Calculated properties

According to DFT (PBE), FeBe3 in Pm-3m has a theoretical density of 4.03 g/cm^3, a signed distance to the hull of all other phases (positive above) of 3 meV per atom, a cohesive energy of 4.23 eV atom⁻¹ and a Fermi-level density of states of 0.28 per eV per atom.
According to r2SCAN+rVV10, Ba2CaBi2 in Cmc21 has a theoretical density of 5.61 g/cm^3, a signed distance to the hull of all other phases (positive above) of 1 meV per atom and a cohesive energy of 3.51 eV atom⁻¹.
According to r2SCAN+U, SrLaCoFeO6 in R3 has a theoretical density of 6.37 g/cm^3 and a signed distance to the hull of all other phases (positive above) of 1 meV per atom.
At the DFT (PBE) level, Hf2Os3Sb2 in R3m shows a theoretical density of 14.79 g/cm^3, a signed distance to the hull of all other phases (positive above) of 121 meV per atom, a cohesive energy of 6.46 eV atom⁻¹ and a Fermi-level density of states of 0.01 per eV per atom.